Calculated properties

* H-terminated Si(100)-(2×1) (one H per dimer atom) vs. a-SiO2 (4.1 OH/nm²), initial uptake of methoxo(methyl)bis(methylcyclopentadienyl)hafnium with no inhibitor, partial pressure of the precursor: 10 Pa: transition-state theory on optB88-vdW//r2SCAN+rVV10 (no better than guessing on published processes) (remark: r2SCAN+rVV10 missed its lab check on sticking probabilities; first steps on ideal surfaces, not a film's selectivity; one patch of a glass that a learned potential made; the reference surface relaxed to a lower form; the slab has a lower form; this approach missed its lab check on selectivity; uptake on H-terminated Si may be too low) log₁₀[r_uptake(H-terminated Si)/r_uptake(SiO2)] at 150 °C -12.7, log₁₀[r_uptake(H-terminated Si)/r_uptake(SiO2)] at 250 °C -11.3, log₁₀[r_uptake(H-terminated Si)/r_uptake(SiO2)] at 350 °C -10.3